{"formula": "Sc2SeS", "sg": "R-3m, no. 166", "xc": "r2SCAN meta-GGA", "luminous transmittance T_lum for a 10 nm thin film [%]": 60, "bandwidth of hyperbolic dispersion [eV]": 0.59, "mean interband ε″ (800–2500 nm)": 17}
{"formula": "C11H14N2OS", "sg": "P-1, no. 2", "xc": "r²SCAN+rVV10", "average atomic basin volume of carbon from Bader analysis [Å3]": 9.3, "average atomic basin volume of hydrogen from Bader analysis [Å3]": 6.0, "average atomic basin volume of oxygen from Bader analysis [Å3]": 18.2, "average atomic basin volume of nitrogen from Bader analysis [Å3]": 13.5, "average atomic basin volume of sulfur from Bader analysis [Å3]": 30.3}